compound, space group, case, method, remark, result
NbWCu2Al4, C222, P-4m2 order, HSE06, -, theoretical band gap 0.00 eV
BaMn2PSb, I4mm, spins alternating (100) planes, PBEsol, -, volume 21.9 Å^3/atom
Hf2VGe2, No. 127, -, PBEsol, -, bulk modulus K 158 GPa
CsMgBiCl6, No. 149, 3 GPa, LAK, -, median optical transition energy 9.501 eV
TaAsSe, No. 71, at the lattice parameters of TaAsTe, PBEsol, -, density of electronic states g(E) within roughly 0.2 eV on either side of the Fermi level 0.560 states/eV per atom
CsMnNiCl6, P312, -, r2SCAN, -, net spin moment 0.67 Bohr magnetons per atom
C18H10Te4, No. 2, 4.5 GPa, LDA, -, volume 9.9 Å^3/atom
AgNaZnSiTe4, No. 82, at the lattice parameters of AgCuZnSiTe4, HSE06, -, theoretical lowest direct bandgap 1.413 eV
ZrTi7S8, P-6m2, -, SCAN, "doubtful: the average over energy may be far from the value at the Fermi level itself, and can even change the other way", density of electronic states g(E) within roughly 0.4 eV on either side of the Fermi level 0.255 states/eV per atom
Al6Si5, No. 167, -, r2SCAN, -, direction-averaged hole mass mh (harmonic mean) 0.363 m0
GaAl4P4As, No. 82, -, PBEsol, -, volume 20.9 Å^3/atom
Ca2LaInSi, No. 107, -, M06-SX, -, theoretical band gap 0.00 eV
ZrNbSi, No. 189, -, SevenNet-l3i5 (machine-learned potential), -, frequency of the lowest Γ-point optical mode (negative values denote imaginary frequencies) 101.1 cm-1
Na5CoSeO2, P4/mmm, -, MACE-MPA-0 (machine-learned potential), -, second-order elastic constant C44 14.90 GPa; Poisson's ratio (Hill) 0.265; aggregate compressional wave velocity VP 4.721 km s⁻¹; transverse sound velocity vt of the polycrystalline aggregate 2.670 km s⁻¹; Debye temperature from elastic wave velocities 326.0 K
CsRbK2Ca4P4, No. 107, -, r2SCAN, -, formation energy from the elements -0.96 eV per atom
SrCd2YTe4, No. 74, "Imma ordered phase, 62% dissimilar pairs", r2SCAN, -, formation energy from the elements -1.08 eV per atom